Calculated properties

At the PBEsol level, the band of the O-H stretch of weakly hydrogen-bonded OH bonded to Si (the higher in wavenumber of 2 such; 2 modes per cell) at the reacting site before the step O-H* + Hf(MeCp)2Me(OMe) → O-Hf(MeCp)Me(OMe)* + MeCpH on α-cristobalite SiO2(101) with 4.9 single silanols per nm² (1.6 nm² cell) (remark: such values missed their lab check in r2SCAN+rVV10) shows a harmonic wavenumber (intensity-weighted mean) of 3588 cm-1.